{"formula": "KB3H3", "sg": "Fm-3m", "xc": "PBEsol", "formation energy [eV per atom]": -0.3}
{"formula": "La2LuScO6", "sg": "No. 146", "xc": "r2SCAN", "formation energy [eV per atom]": -3.7}
{"formula": "Pt3Se4Te2", "sg": "No. 12", "xc": "r2SCAN+rVV10", "remark": "doubtful: it includes the strain energy of another functional's geometry", "formation energy [eV per atom]": -0.4}
{"formula": "La2Zn6Sn2Ge", "sg": "No. 38", "xc": "PBEsol", "formation energy [eV per atom]": -0.4}
{"formula": "TlIn2P3", "sg": "P3m1", "xc": "AM05", "remark": "doubtful: it includes the strain energy of another functional's geometry", "formation energy [eV per atom]": -0.1}
{"formula": "CO2", "sg": "No. 152", "xc": "MACE-MPA-0 (machine-learned potential)", "formation energy [eV per atom]": -0.9}
{"formula": "Bi5SbTe3Se6", "case": "sheet", "xc": "r2SCAN+D4", "formation energy [eV per atom]": -0.3}
{"formula": "In3Ga3S2Se4", "sg": "No. 8", "case": "isolated sheet, 1 layer", "xc": "PET-OMat-S (machine-learned potential)", "remark": "doubtful: it includes the strain energy of another functional's geometry", "formation energy [eV per atom]": -0.5}